W$_{4}$C$_{3}$ in R$\bar{3}$m by MACE-MPA-0 (machine-learned potential) → atomic volume 11.2 Å3/atom